First-principles data

BaSrLaTaO6 (space group R3) | MS1 | formation energy -3.21 eV per atom
ordered Ta0.6Nb0.4 (space group R-3m) | DFT (LDA) | formation energy -0.01 eV per atom
BaZnBiF (space group P4/nmm) | DFT-r2SCAN | formation energy -1.90 eV per atom
CaVPt2Sn (space group I-4m2) | DFT-PBEsol | formation energy -0.54 eV per atom